First-principles data

Task: estimate the transition-state theory on rev-vdW-DF2//r²SCAN+rVV10 result for tris(acetylacetonato)ruthenium adsorbed on a full inhibitor layer of bis(dimethylamino)dimethylsilane (bound by SiMe2(NMe2)2 → SiC6H17N2* + ½ H2; 1.9 per nm²) on bare Ru(0001) (1.57 nm² cell) (remark: not checked against measurements; with estimated vibrations).
Answer: Arrhenius desorption activation energy of the intact molecule at 250 °C 0.83 eV, 150 °C rate constant for desorption as the intact molecule, as log10(k/s⁻¹) 9.6, 250 °C rate constant for desorption as the intact molecule, as log10(k/s⁻¹) 11.6 and 350 °C rate constant for desorption as the intact molecule, as log10(k/s⁻¹) 12.8

Task: estimate the transition-state theory on optB88-vdW//r²SCAN+rVV10 result for MoCl5 adsorbed on a full inhibitor layer of (3-aminopropyl)triethoxysilane (bound by APTES → SiC7H18NO2* + C2H5O*; 1.3 per nm²) on clean W(110) surface (1.48 nm² cell) (remark: not checked against measurements; the adsorbed precursor is ionized, so this holds only at about one per cell; the reference layer relaxed to a lower form; with estimated vibrations).
Answer: Arrhenius desorption activation energy of the intact molecule at 400 °C 2.36 eV, 250 °C rate constant for desorption as the intact molecule, as log10(k/s⁻¹) -5.9, 400 °C rate constant for desorption as the intact molecule, as log10(k/s⁻¹) -0.8 and 550 °C rate constant for desorption as the intact molecule, as log10(k/s⁻¹) 2.4

Q: What does transition-state theory on ωB97M-V//r²SCAN+rVV10 give for (cyclopentadienyl)trimethoxohafnium adsorbed on a full inhibitor layer of acetic acid (bound by AcOH + OH* → C2H3O2* + H2O; 6.7 per nm²), less one molecule per cell, on amorphous HfO<sub>2</sub> with 6.7 OH per 100 Å² of surface (1.19 nm² cell) (remark: not checked against measurements; one patch of a glass that a learned potential made; with estimated vibrations)?
A: The Arrhenius desorption activation energy of the intact molecule at 250 °C is 0.95 eV, the 150 °C rate constant for desorption as the intact molecule, as log10(k/s⁻¹) is 6.9, the 250 °C rate constant for desorption as the intact molecule, as log10(k/s⁻¹) is 9.1 and the 350 °C rate constant for desorption as the intact molecule, as log10(k/s⁻¹) is 10.6.

Task: estimate the transition-state theory on rev-vdW-DF2//r²SCAN+rVV10 result for MoO2Cl2 adsorbed on a full inhibitor layer of butyltrihydroxysilane (bound by Si(nBu)(OH)3 → SiC4H11O3* + ½ H2; 5.2 per nm²) on bare Mo(110) (1.54 nm² cell) (remark: not checked against measurements; the adsorbed precursor is ionized, so this holds only at about one per cell; the reference layer relaxed to a lower form; with estimated vibrations).
Answer: Arrhenius desorption activation energy of the intact molecule at 400 °C 0.67 eV, 250 °C rate constant for desorption as the intact molecule, as log10(k/s⁻¹) 9.9, 400 °C rate constant for desorption as the intact molecule, as log10(k/s⁻¹) 11.4 and 550 °C rate constant for desorption as the intact molecule, as log10(k/s⁻¹) 12.3